DFT results

r2SCAN run on BeO (#87) finished: a-axis length = 6.794 Å, c-axis length = 2.769 Å, density ρ = 2.600 g cm⁻³, mean nearest-neighbour (NN) spacing = 1.579 Å, minimum first-shell distance around O = 1.579 Å, largest O–ligand distance in the first coordination shell = 1.672 Å [observed: BeO (alpha, hexagonal, P63mc): density 3 g/cm³]
PBEsol run on B7P3As2Sb2 (R3m) (remark: without LO-TO splitting) finished: top zone-centre optical mode = 794 1/cm
SG4 run on AlP (P42/mnm), +3% biaxial strain in the (100) plane, other dimensions held finished: static εr = 10.8 [observed: unstrained AlP (cubic, F-43m): static permittivity 9.6]
HSE06 run on Hf4ZnSnN2 (P-6m2) finished: DOS near EF (about ±0.2 eV) = 0.270 states/eV per atom
PBEsol+DMFT run on ordered Hf0.5Ti0.5Ir3 (#225) finished: calculated electronic band gap = 0.00 eV
PET-OMat-S (machine-learned potential) run on NbTi3Sb2P2 (P3m1), -1.5% uniaxial strain along [0001] finished: E_strain = 1.507 meV atom⁻¹, uniaxial tensile stress (negative in compression) = -1.760 GPa
r2SCAN run on MnPtRhZn (#216) finished: volume = 14.0 Å³ per atom
HSE06 run on ZrIrCu (Cmcm) (remark: without LO-TO splitting) finished: top zone-centre optical mode = 233 1/cm